Task: estimate the r2SCAN with hybrid band edges result for an a-Sc₂Zr₂O₇ gate dielectric on GaN (remark: a learned potential made the glass).
Answer: valence band discontinuity (hole barrier) 1.017 eV

Q: What does a dielectric-dependent hybrid with spin–orbit coupling give for SrSn0.5Ge0.5O3/Ba0.5Ca0.5TiO3 on SrTiO3(001)?
A: The VBM of SrSn₀.₅Ge₀.₅O₃ relative to Ba₀.₅Ca₀.₅TiO₃ is -0.592 eV, the computed energy gap of SrSn₀.₅Ge₀.₅O₃ is 3.651 eV and the computed energy gap of Ba₀.₅Ca₀.₅TiO₃ is 3.390 eV.